First-principles data

r2SCAN+rVV10 predicts that one Mo adatom on free-standing monolayer 1H-MoS2 with two S vacancies, one per face at the closest possible separation, under 2% biaxial tensile strain (remark: this method missed its lab check) has an E_sheet + E_free atom − E_sheet+atom at the most stable site of 4.06 eV, an energy at the top of the pass-through barrier, relative to the atom far from the sheet of -2.13 eV, an energy at the most stable site relative to bulk Mo of 1.93 eV, an energy change on moving one Mo atom from the bulk to the transition state for crossing the sheet of 3.86 eV, a lowest-energy-site energy with respect to an adatom on the pristine monolayer of -2.65 eV and an energy of the penetration transition state referenced to the adatom on the pristine sheet of -0.72 eV.
r2SCAN predicts that Ti on one Al site paired with S displaced from the center of a second, vacant Al site in cubic aluminum (Al) (space group No. 225) (supercell with 108 lattice sites) (remark: this method missed its lab check on indium's pairs in Cu and Ag; may include binding to the vacancy beside S; the interaction reaches far, so further shells and periodic images may matter) has a binding energy of the lowest-energy configuration found (positive = attractive) of 0.241 eV.
RPBE on r2SCAN+rVV10 geometries gives one Cu atom on free-standing monolayer 1T-ZrS2 with one S vacancy in the upper face (remark: the same calculation in r2SCAN+rVV10 missed its lab check) an E_sheet + E_free atom − E_sheet+atom at the most stable site of 2.35 eV, an energy at the top of the pass-through barrier, relative to the atom far from the sheet of -0.80 eV, a lowest-energy-site energy with respect to an adatom on the pristine monolayer of -0.02 eV and an energy of the penetration transition state referenced to the adatom on the pristine sheet of 1.53 eV.
rev-vdW-DF2 on r2SCAN+rVV10 geometries predicts that Na adatom on a free-standing 1T-PtSe2 monolayer containing a single top-layer Se vacancy (remark: the same calculation in r2SCAN+rVV10 missed its lab check) has an E_sheet + E_free atom − E_sheet+atom at the most stable site of 2.26 eV, an energy at the top of the pass-through barrier, relative to the atom far from the sheet of 0.57 eV, a lowest-energy-site energy with respect to an adatom on the pristine monolayer of -0.77 eV and an energy of the penetration transition state referenced to the adatom on the pristine sheet of 2.06 eV.
HSE06+rVV10 on r2SCAN+rVV10 geometries gives one Ag atom on free-standing 1H-MoS2 single layer with one column of S (upper and lower) substituted by O (remark: the same calculation in r2SCAN+rVV10 missed its lab check) an E_sheet + E_free atom − E_sheet+atom at the most stable site of 0.72 eV, an energy at the top of the pass-through barrier, relative to the atom far from the sheet of 4.81 eV, a lowest-energy-site energy with respect to an adatom on the pristine monolayer of 0.00 eV and an energy of the penetration transition state referenced to the adatom on the pristine sheet of 5.53 eV.
RPBE on r2SCAN+rVV10 geometries predicts that one Pd atom on free-standing monolayer h-BN with a single B vacancy, at 6% biaxial tension (remark: the same calculation in r2SCAN+rVV10 missed its lab check) has an E_sheet + E_free atom − E_sheet+atom at the most stable site of 5.09 eV, an energy at the top of the pass-through barrier, relative to the atom far from the sheet of -4.36 eV, a lowest-energy-site energy with respect to an adatom on the pristine monolayer of -4.31 eV and an energy of the penetration transition state referenced to the adatom on the pristine sheet of -3.57 eV.
r2SCAN+rVV10 gives single V atom on S-deficient freestanding monolayer 1H-WS2, one S atom removed from the top surface (remark: this method missed its lab check) an E_sheet + E_free atom − E_sheet+atom at the most stable site of 3.84 eV, an energy at the top of the pass-through barrier, relative to the atom far from the sheet of 0.53 eV, an energy at the most stable site relative to bulk V of 1.07 eV, an energy change on moving one V atom from the bulk to the transition state for crossing the sheet of 5.44 eV, a lowest-energy-site energy with respect to an adatom on the pristine monolayer of -1.90 eV and an energy of the penetration transition state referenced to the adatom on the pristine sheet of 2.47 eV.
HSE06+rVV10 on r2SCAN+rVV10 geometries predicts that Ti adatom on free-standing DV-graphene with 4 rim C atoms exchanged for O (remark: the same calculation in r2SCAN+rVV10 missed its lab check; a lower state that displaces an atom of the sheet isn't counted) has an E_sheet + E_free atom − E_sheet+atom at the most stable site of 3.65 eV and a lowest-energy-site energy with respect to an adatom on the pristine monolayer of -2.31 eV.
r2SCAN+rVV10 predicts that isolated Cu atom on suspended pristine bilayer SiO2 (hexagonal) (remark: this method missed its lab check) has an E_sheet + E_free atom − E_sheet+atom at the most stable site of 0.51 eV, an energy at the top of the pass-through barrier, relative to the atom far from the sheet of -0.10 eV, an energy at the most stable site relative to bulk Cu of 3.63 eV and an energy change on moving one Cu atom from the bulk to the transition state for crossing the sheet of 4.04 eV.
RPBE on r2SCAN+rVV10 geometries predicts that isolated Bi atom on free-standing monolayer 1H-MoS2 with one Nb-for-Mo substitution (remark: the same calculation in r2SCAN+rVV10 missed its lab check) has an E_sheet + E_free atom − E_sheet+atom at the most stable site of 0.87 eV, an energy at the top of the pass-through barrier, relative to the atom far from the sheet of 6.43 eV, a lowest-energy-site energy with respect to an adatom on the pristine monolayer of -0.93 eV and an energy of the penetration transition state referenced to the adatom on the pristine sheet of 6.38 eV.
rev-vdW-DF2 on r2SCAN+rVV10 geometries gives one In atom on free-standing pristine monolayer h-BN (remark: the same calculation in r2SCAN+rVV10 missed its lab check) an E_sheet + E_free atom − E_sheet+atom at the most stable site of 0.29 eV and an energy at the top of the pass-through barrier, relative to the atom far from the sheet of 8.69 eV.
HSE06+rVV10 on r2SCAN+rVV10 geometries gives single Co atom on Se-deficient freestanding monolayer 1H-WSe2, two neighbouring Se atoms removed from the top surface (remark: the same calculation in r2SCAN+rVV10 missed its lab check) an E_sheet + E_free atom − E_sheet+atom at the most stable site of 3.21 eV, an energy at the top of the pass-through barrier, relative to the atom far from the sheet of -0.82 eV, a lowest-energy-site energy with respect to an adatom on the pristine monolayer of -2.42 eV and an energy of the penetration transition state referenced to the adatom on the pristine sheet of -0.03 eV.